Crystal & Symmetry & Method & Remark & Result \\
\hline
tetragonal Ir4 Ni3 & I4/mmm & PBEsol & doubtful & formation energy 0.04 eV/atom \\
orthorhombic Al1 As3 Ga4 P2 & Imm2 & r2SCAN & - & volume 21.7 Å³/atom \\